DFT results

* barium ruthenium rhodium germanide (BaRuRhGe2) [#119]: r2SCAN mean imaginary dielectric constant ε₂ due to interband transitions at wavelengths of 800 to 2500 nm 15
* Mn2FeGa3 [Cmce]: r2SCAN per-atom electron population of the occupied Ga(4p) states 2.5, gallium 4p band centre (filled states only, Fermi level at zero) -4.04 eV
* ZrPtAl intermetallic [#189]: r2SCAN shear modulus of elasticity 54.2 GPa, modulus of elasticity in tension 146 GPa, Poisson's ratio ν 0.35, crystallographic density D_x 9.78 g/cc, bulk modulus 165 GPa, A^U 2.0
* manganese titanium selenide (MnTi3Se6) [#148]: r2SCAN average volume per atom 21.1 A^3/atom